C11H14ClNO (P-1) by r2SCAN+rVV10 shifted to the HSE06 gap → refractive index in the long-wavelength limit 1.73, electronic dielectric constant 3.00, n(589 nm) 1.77, birefringence in the long-wavelength limit 0.314, Δn at 589 nm 0.357, constringence 26
Nd5Ni6In11 (Cmmm) by DFT (r2SCAN) → V/N 21.2 Å^3/atom
cobalt indium zirconium sulfide (CoInZrS3) (Cmcm) by r2SCAN shifted to the HSE06 gap → theoretical blueshift of the absorption onset from the bandgap 0.17 eV, direct absorption edge (α = 10 μm⁻¹) 1.75 eV, direct optical absorption coefficient α at λ = 589 nm 23 per μm, theoretical maximum power conversion efficiency of a 0.5 μm thick solar cell from direct absorption 26.9 %
Ca3LaIn2 (Pmc21) by DFT (r2SCAN) → nearest-neighbour Ca–In distance 3.21 Å, nearest-neighbour La–In distance 3.38 Å
lanthanum rhodium gold antimonide (La2Rh4AuSb3) (P-4m2) by DFT (r2SCAN) → La-5d N(EF) per eV per La atom 0.42, La-4f N(EF) per eV per La atom 0.063, Rh-4d N(EF) per eV per Rh atom 0.59, Au-5d N(EF) per eV per Au atom 0.099, Sb-5s N(EF) per eV per Sb atom 0.010, Sb-5p N(EF) per eV per Sb atom 0.30
scandium niobium telluride (ScNb4Te8) (P6_3/mmc) by r2SCAN+rVV10 → V/N 26.5 Å^3/atom
Nb4MoMn (P4/mmm) by DFT (r2SCAN) → EFG Vzz (Mo) 1.58 ×10²¹ V/m², EFG asymmetry parameter η at the Mo site 0.00, magnitude of CQ(Mo) 0.842 MHz, highest zero-field quadrupole resonance frequency of the Mo nuclei 0.253 MHz, EFG Vzz (Mn) -2.80 ×10²¹ V/m², EFG asymmetry parameter η at the Mn site 0.00
C10H12CuN4O4 (P2_1/c) by r2SCAN+rVV10 → nearest-neighbour N–H distance 1.02 Å, nearest-neighbour C–H distance 1.08 Å, nearest-neighbour C–O distance 1.24 Å, nearest-neighbour C–N distance 1.34 Å, nearest-neighbour Cu–N distance 1.95 Å
intermetallic HfNiRhCu (Pmmm) by DFT (r2SCAN) → per-atom electron population of the occupied Hf(5d) states 3.1, occupied Hf 5d band center relative to the Fermi level -3.90 eV, per-atom electron population of the occupied Ni(3d) states 8.9, occupied Ni 3d band center relative to the Fermi level -2.42 eV, per-atom electron population of the occupied Rh(4d) states 8.4, occupied Rh 4d band center relative to the Fermi level -3.54 eV
intermetallic Mg2ZrIn5 (I4/mmm) by DFT (r2SCAN) → Zr-4d N(EF) per eV per Zr atom 1.03, In-5s N(EF) per eV per In atom 0.10, In-5p N(EF) per eV per In atom 0.30
perite (PbBiO2Cl) by DFT (r2SCAN) → C11 127 GPa, C12 26.1 GPa, C13 29.6 GPa, C22 61.9 GPa, C23 27.4 GPa, C33 147 GPa
lithium nickel rhodium oxide (Li2Ni3RhO8) (C2/m) by r2SCAN+U → per-atom electron population of the occupied Ni(3d) states 8.0, occupied Ni 3d band centre relative to the VBM -4.07 eV, per-atom electron population of the occupied Rh(4d) states 7.0, occupied Rh 4d band centre relative to the VBM -3.30 eV, per-atom electron population of the occupied O(2p) states 4.9, occupied O 2p band centre relative to the VBM -3.95 eV